{"compound": "Zr4Cu3AuAlGa3", "space_group": "R3m", "method": "LDA", "remark": "doubtful: it includes the strain energy of another functional's geometry", "Zr₄Au₄AlGa₃–Zr₄Cu₄AlGa₃ mixing energy (P-43m endmembers as reference) [meV/atom]": 13.04}